First-principles data

| Formula | Space group | Case | Theory | Remark | Result |
|---|---|---|---|---|---|
| clean wurtzite ZnO(101̄0) | - | surface Zn atom (bonded to 3 O, and to C of the adsorbate; 0.3 Å above the adsorbate-free surface's top heavy atom) beside the adsorbed product of the step AlMe2(OiPr) → AlMe(OiPr)* + Me*, surface coverage 0.75 nm⁻² | r2SCAN ΔSCF on r2SCAN+rVV10 geometries | its lab check passed, but had no case like this; the product may have lower forms | core-level Zn 2p3/2 binding-energy shift (relative to the substrate's own line) -0.08 eV; initial-state part of the Zn 2p3/2 shift (relative to the substrate's own line) 0.11 eV; final-state (screening) part of the Zn 2p3/2 shift (relative to the substrate's own line) -0.19 eV |
| (101) surface of α-cristobalite SiO₂ with a single-silanol density of 4.9 nm⁻² | - | Cl atom (in ClCrO2; bonded to Cr) of the adsorbed product of the step O-H* + CrO2Cl2 → O-CrO2Cl* + HCl, surface coverage 0.61 nm⁻² | r2SCAN on r2SCAN+rVV10 geometries | the product may have lower forms | Bader charge of Cl (ground state) -0.38 e |
| GaN(0001), with OH on three in four of the top Ga atoms and H2O on the rest | - | surface O atom (bonded to 2 H and Ga; donating 2 H bonds to O; level with the adsorbate-free surface's top heavy atom; one of 2 alike) beside the adsorbed product of the step O-H* + ZnEt2 → O-ZnEt* + C2H6, coverage 0.95 per nm² | r2SCAN ΔSCF on r2SCAN+rVV10 geometries | its lab check passed, but had no case like this; the slab has an unscreened polarization field; the surface is metastable, as it has a lower form; the slab's own field lowers the top's lines by roughly 0.2 eV against the substrate's; the product may have lower forms | core-level O 1s binding energy (from the vacuum level of the adsorbate-free surface, calibrated to one measured line) 538.20 eV |
| a-In–Ga–Zn–O with cation ratio In:Ga:Zn = 1:3:6 | - | Ga atom (bonded to 4 O; 3.40 Å from the defect) at interstitial H (charge -1; as H on metal; nearest metals Zn at 1.6 Å, Zn at 1.7 Å, Zn at 2.9 Å, Zn at 3.1 Å and Zn at 3.2 Å) | r2SCAN | such values missed their lab check; a learned potential made the glass; usually not the lowest form at this charge; includes a lasting rearrangement of the glass | quadrupole coupling C_Q of ⁷¹Ga 15.8 MHz; field-gradient asymmetry η 0.33 |
| cubic Co | Fm3̄m | Ag solute atom at the (111) surface, unreconstructed stepped (332) surface, 11.3 Å wide terraces, close-packed B steps with triangular microfacets, one first-layer Co at the step bottom replaced by Ag every 7.3 Å along the step | PBEsol | - | magnetic moment of Ag 0.0 μB |
| cubic InAs | F4̄3m | uniaxial tension along [100] superimposed on a constant hydrostatic tensile stress of 2 GPa, other stress components relaxed, stress and strain relative to the hydrostatic state | PBEsol | - | true tensile stress (at 30% tensile strain) 12.3 GPa; true tensile stress (at 32.5% tensile strain) 12.3 GPa; true tensile stress (at 35% tensile strain) 12.0 GPa |
| shorted FeCAP made of (001)-oriented Pca21 ZrO₂ and W(110) electrodes | - | 8 cation planes thick, bcc W strained to fit the film, abrupt single-domain model, polarization counted from cubic fluorite, with 1/2 F added for each outermost cation at its top interface, polarized toward the top interface, planes counted from the interface that the polarization points away from | r2SCAN+rVV10 | not checked against measurements | out-of-plane polar cation-anion offset in cation plane 2 0.27 Å; out-of-plane polar cation-anion offset in cation plane 3 0.29 Å; out-of-plane polar cation-anion offset in cation plane 4 0.30 Å; out-of-plane polar cation-anion offset in cation plane 5 0.30 Å; out-of-plane polar cation-anion offset in cation plane 6 0.30 Å; out-of-plane polar cation-anion offset in cation plane 7 0.30 Å |
| cleavage of adsorbed cyclo[CH(SiH₂)CHCHCHCH] into adsorbed cyclopentadienyl and adsorbed SiH₂ on the mixed Si/Ti-terminated Ti₅Si₃(0001) surface | - | - | harmonic transition-state theory on r2SCAN+rVV10//rev-vdW-DF2 | the same calculation in rev-vdW-DF2 missed its lab check on barriers; run without spin, with rev-vdW-DF2's change with spin added; the program warned about an electronic state | log10 of the forward rate constant in s⁻¹ (200 °C) 9.7; log10 of the forward rate constant in s⁻¹ (300 °C) 10.2; log10 of the forward rate constant in s⁻¹ (400 °C) 10.6; log10 of the backward rate constant in s⁻¹ (300 °C, per site at unit coverages) 1.7 |
| bare (110) surface of NiAl | - | ordered monolayer of the carboxylic acid C7H5F9O2 (R-COOH → RCOO* + ½ H2, R = 1H,1H,2H,2H-perfluorohexyl), coverage 2.89 molecules nm⁻², 1 per surface cell | BEEF-vdW on rev-vdW-DF2 geometries | not checked against measurements | reaction energy per molecule (from the uncoated surface and the gas, negative if favourable) -1.87 eV; work function of the uncoated surface 4.91 eV |
| Mg,Nb-codoped polar orthorhombic HfO₂ (Pca2₁) with 6.25% Mg and 12.5% Nb on the cation sites | - | unstressed, disorder represented by a single Hf₂₆Nb₄Mg₂O₆₄ quasirandom cell | LDA | - | mean static permittivity (at fixed strain) 23.0; static permittivity along the long axis a (at fixed strain) 20.6; static permittivity along b (at fixed strain) 25.3; static permittivity along the polar axis c (at fixed strain) 23.1 |
| monoclinic HfO₂(001) after amination, with bridge-bonded NH₂ at 3.8 nm⁻² and bridge-bonded OH at 3.8 nm⁻² | - | C atom (in C5HF6O2; bonded to O and 2 C; one of 2 alike) of reacted hexafluoroacetylacetone (enol) (split into C5HF6O2 (on Hf) and H (on O)), surface coverage 0.95 nm⁻² | PBEsol ΔSCF on r2SCAN+rVV10 geometries | its lab check passed, but had no case like this; the surface is metastable, as it has a lower form; other products may be lower; less sure, as electrons probably drifted into a level that the hole pulls down | core-level C 1s binding energy (from the vacuum level of the adsorbate-free surface, calibrated to one measured line) 291.77 eV |
| zinc-blende SiGe | F4̄3m | vacancy-boron pair (VGe–BGe), ordered compound, not a random alloy, M_tot(q = -1) = 0 μB, M_tot(q = -2) = 1 μB, q = -1 in a local, not global, energy minimum | HISS | the same atoms are lower as another defect; the spin is unsure; the pair isn't bound at some charges; this method missed its lab check | transition level above valence band (-1/-2) 0.81 eV; transition level below conduction band (-1/-2) 0.54 eV |
| GaP | - | gold-for-gallium substitution (AuGa), most stable configuration of each charge state | r2SCAN | the spin is unsure; not checked against measurements | transition level above valence band (0/-1) 0.41 eV; pressure coefficient of the transition level's height above the valence band (0/-1) -1 meV/GPa; pressure coefficient of the transition level's depth below the conduction band (0/-1) -18 meV/GPa |
| H interstitial in an amorphous In-Ga mixed oxide (In:Ga = 3:1 by moles of metal) | - | 180-atom cell, configuration 8, Fermi energy at the conduction band edge, ½H₂ reference | HSE06 | a learned potential made the glass; the activation energy is too high, to judge by measurements | lowest formation energy plus long-range migration barrier (charge +1) -0.14 eV |
| 2-atom Fe cluster on TiN(111) capped by 1 ML NH occupying the N sites of the following layer | - | adsorbed without reacting with the surface | r2SCAN+rVV10 | this method missed its lab check; rests on an intact structure that is metastable against reacting with the surface; its magnetic state differs between methods; an idealized termination | energy of the heaped or upright form less the flat-lying form 0.95 eV |
| clean Ta(110) | - | band of the bend of CH bonded to two C and Ru (mixed with the C-C stretch of CH bonded to two C and Ru; the 3rd highest in wavenumber of 6 such; 2 modes per cell) at the reacting site after the step RuCp2 → Ru(C5H5)* + C5H5*, cell area 1.2 nm² | rev-vdW-DF2 | such values missed their lab check in r2SCAN+rVV10; the product may have lower forms | harmonic wavenumber (intensity-weighted mean) 1039 cm-1 |
| oxidation reaction of GeH(OH)₂-SiH₃ (cluster representation of SiGe) at its Ge–Si bond with the aqueous H₂O₂/F⁻ system | - | extra explicit H2O: 3, etchant: 1 M and preassociated, oxidation: multistep | LC-ωPBE-D3(BJ)/SMD//B3LYP-D4 | this method missed its lab check; no saddle was found, so a constrained structure stands in for it | Gibbs energy of the second transition state relative to the separated reactants (Ge-Si breaks, 25 °C) 56.4 kJ/mol; Gibbs energy of the third transition state relative to the separated reactants (Si-O forms and H transfer, 25 °C) 52.3 kJ/mol; Gibbs energy of the fourth transition state relative to the separated reactants (Si-F breaks and H transfer, 25 °C) 65.8 kJ/mol |
| zinc-blende AlP | F4̄3m | strontium-for-aluminum substitution (SrAl) | DD-RSH-CAM | this method missed its lab check on levels | zero phonon line (electron capture at charge 0) 1.37 eV; relaxation energy (electron capture at charge 0) 0.42 eV; mean phonon energy (electron capture at charge 0) 34 meV; classical barrier to nonradiative capture (electron capture at charge 0) 0.54 eV; emission peak if radiative (electron capture at charge 0) 0.95 eV; emission width at 300 K (electron capture at charge 0) 0.37 eV |
| reaction Ru(CH2CHCHCH2)(PhEt)* → Ru(cyclo[C(CHCH3)CHCHCHCHCH])(CH2CHCHCH2)* + H* on Ru(0001) | - | PhEt: ethylbenzene | r2SCAN+rVV10//rev-vdW-DF2 | the same calculation in rev-vdW-DF2 missed its lab check; a bond is so stretched that an adsorbate may be little more than its pieces; the barrier may be far too high, as the path may not begin at the reactant's lowest pose | activation barrier from the adsorbed reactant 0.56 eV |
| the reaction N2H4* → NH2NH* + H* on Ir(211) precovered with 12.8 F per nm² | - | 1.09 nm² cell | harmonic transition-state theory on RPBE//rev-vdW-DF2 | - | log10 of the backward rate constant in s⁻¹ (300 °C, per site at unit coverages) 3.9 |
| bare In0.5Ga0.5As(110) | - | O atom (bonded to O, and to Ga of the surface) of intact adsorbed O3, coverage 0.69 per nm² | r2SCAN on r2SCAN+rVV10 geometries | the alloy is an ordered stand-in; at best metastable, as a reacted form is lower; less sure, as electrons probably drifted into a level that the hole pulls down | Bader charge of O (with the core hole, counting its charge) -0.33 e; adsorbate's gain of Bader electrons with the core hole (which overstates the charge transfer) 0.51 |
| a 4-atom Mg cluster on bare β-Si3N4(0001) | - | lowest form found, unreacted with the surface | r2SCAN+rVV10 | this method missed its lab check; the surface is metastable, as it has a lower form | energy per atom relative to the bulk metal -1.63 eV; binding energy per atom against free atoms (positive if bound) 3.45 eV; energy to split into adsorbed clusters of 2 and 2 atoms -0.23 eV |
| Si₀.₇₅Ge₀.₂₅(110)/SiO₂ heterostructure with the Si₀.₇₅Ge₀.₂₅ epitaxially strained to Si | - | Si atom (bonded to 3 Si at 2.33 to 2.35 Å; 0.0 Å from the defect's centre; 0.5 Å into the Si0.75Ge0.25 from the interface) at a Si dangling bond (backed by three Si, a centre of the Pb family) (charge -1; 0.5 Å into the Si0.75Ge0.25 from the interface) in a stack | r2SCAN ΔSCF on HSE06 geometries | atoms' shifts narrowly missed their lab check; one small model of the interface; the frozen core made Si's shifts 12% too large in test molecules | core-level Si 2p binding-energy shift (relative to the mean line inside the Si0.75Ge0.25 without the defect) -1.68 eV |
| amorphous In-Ga-Zn oxide (In:Ga:Zn = 1:4:1) | - | O atom (neighbours Ga at 1.87 Å (which has 4 O), Ga at 1.92 Å (5 O), Ga at 1.94 Å (4 O), In at 2.62 Å (6 O)), defect-free, quenched sample 2, 1 eV broadening, energy scale calibrated to ZnO's measured peak | LAK with a full core hole on r2SCAN geometries | such values missed their lab check; a learned potential made the glass | onset of the O K-edge absorption (where the cross-section reaches 0.25 Mb) 533.30 eV; centroid of the O K-edge absorption (over 528 to 548 eV) 538.59 eV; peak energy of the O K-edge absorption (1st of 2 peaks) 535.0 eV; peak energy of the O K-edge absorption (2nd of 2 peaks) 537.6 eV |